Within MGGAC, CdHg₂Se₂Te [Imm2] is found to have a hole mass (harmonic mean over directions) of 0.188 m_e.

Within r2SCAN+SOC, CaHfN2 [P4/nmm] is found to have a hole mass (harmonic mean over directions) of 0.624 m_e.